Computed values

hexagonal La₂Cu₆P₃ [#189], (101̄0)-oriented surface, 18.5 Å thin film | DFT-LDA (remark: doubtful: it includes the strain energy of another functional's geometry) | surface energy: 1.08 J/m2
monoclinic Pd₅Se [#12], (010)-oriented surface, 4.3 Å thin film | r²SCAN+D3(BJ) | surface energy: 1.44 J/m2
orthorhombic ordered In₀.₂Al₀.₈P₀.₄As₀.₆ [#44], (100)-oriented surface, 8.0 Å thin film | MS2 (remark: doubtful: it includes the strain energy of another functional's geometry) | surface energy: 0.84 J/m2
orthorhombic SrSnS₂ [#31], (010)-oriented surface, 11.8 Å thin film | WC | surface energy: 0.44 J/m2
Au4CuGa [Cmmm], (010) surface, 10.9 Å film | PET-MAD-S 1.6 (machine-learned potential) | surface energy: 0.77 J/m2
hexagonal ordered CaZnSi₀.₅Ge₀.₅ [#187], (112̄0)-oriented surface, 8.4 Å thin film | DFT (r2SCAN) | surface energy: 1.16 J/m2
hexagonal TiAgIn [#194], (112̄0)-oriented surface, 7.0 Å thin film | DFT (PBEsol) | surface energy: 1.27 J/m2
tetragonal MnNi₂Zn [#139], (100)-oriented surface, 5.6 Å thin film | DFT (PBEsol) | surface energy: 2.19 J/m2
Sc6MnGa5 [Immm], (001) surface, 6.9 Å film | SevenNet-l3i5 (machine-learned potential) | surface energy: 0.89 J/m2
stannite Cu2HgGeTe4 [I-42m], (100) surface, 6.1 Å film | DFT (r2SCAN) | surface energy: 0.47 J/m2
orthorhombic TaPd₃ [#59], (100)-oriented surface, 9.1 Å thin film | DFT (PBEsol) | surface energy: 2.08 J/m2
cubic BaPtGa [#198], (001)-oriented surface, 6.8 Å thin film | TM (remark: doubtful: it includes the strain energy of another functional's geometry) | surface energy: 0.91 J/m2